Calculated properties

- W3MoSi8 (C2/m), -0.75% uniaxial strain along [100]: DFT (PBEsol) density of states within about 0.4 eV of the Fermi level 0.123 states/eV per atom, energy relative to the unstrained cell 1.085 meV/atom, uniaxial stress, positive in tension -3.414 GPa
- Si₈C₃Ge₅ (Pm, monoclinic), external pressure of 4 GPa: SCAN density of states within about 0.4 eV of the Fermi level 0.116 states/eV per atom
- Ti₂Ni₂GeSi (P2₁/m, monoclinic), (010) plane strained biaxially by -1%: SCAN (remark: doubtful: the average over energy may be far from the value at the Fermi level itself, and can even change the other way) density of states within about 0.4 eV of the Fermi level 0.489 states/eV per atom
- TaTi₂VO₈ (Pmmm, orthorhombic): DFT (PBEsol) density of states within about 0.4 eV of the Fermi level 0.435 states/eV per atom, spin polarisation near the Fermi level 60.72 %, largest spin moment on one atom 1.332 μB
- PbGe15 (P3m1): DFT (r2SCAN) density of states within about 0.4 eV of the Fermi level 0.076 states/eV per atom
- Ta₃WC₄ (P1̄, triclinic), C2/m atomic arrangement with 42% mixed pairs: DFT (LDA) density of states within about 0.4 eV of the Fermi level 0.326 states/eV per atom
- Ag₄In₇Sb (R3m, rhombohedral): WC density of states within about 0.4 eV of the Fermi level 0.379 states/eV per atom
- ordered InAs₀.₅Sb₀.₅ (P4mm, tetragonal), Pmm2 starting configuration: TPSS (remark: doubtful) density of states within about 0.4 eV of the Fermi level 0.369 states/eV per atom
- TaNb₂C₃ (P6̄m2, hexagonal), (0001) plane strained biaxially by -1.2%: DFT (PBE) density of states within about 0.4 eV of the Fermi level 0.416 states/eV per atom
- TiTaAlC (P-3m1), P-3m1 order with 0% unlike pairs: DFT (r2SCAN) density of states within about 0.4 eV of the Fermi level 0.296 states/eV per atom
- Ti₂HfCN₂ (P3m1, trigonal): rSCAN density of states within about 0.4 eV of the Fermi level 0.331 states/eV per atom
- NbSiC₂ (P3m1, trigonal): DFT (PBE) density of states within about 0.4 eV of the Fermi level 0.414 states/eV per atom
- Hf₃W₃C₅ (Cm, monoclinic): DFT (PBEsol) density of states within about 0.4 eV of the Fermi level 0.353 states/eV per atom
- YInSnMoS₈ (I4̄m2, tetragonal), external pressure of 3 GPa: DFT (PBE) (remark: doubtful) density of states within about 0.4 eV of the Fermi level 0.146 states/eV per atom
- ordered Zr₀.₅Ti₀.₅Te₂ (Cmc2₁, orthorhombic): PBE+D3(BJ) density of states within about 0.4 eV of the Fermi level 0.630 states/eV per atom
- Co₂Al₅ (P6₃/mmc, hexagonal), (0001) plane strained biaxially by -1.5%: DFT (r2SCAN) density of states within about 0.4 eV of the Fermi level 0.246 states/eV per atom, energy relative to the unstrained cell 6.127 meV/atom, mean in-plane stress, positive in tension -4.863 GPa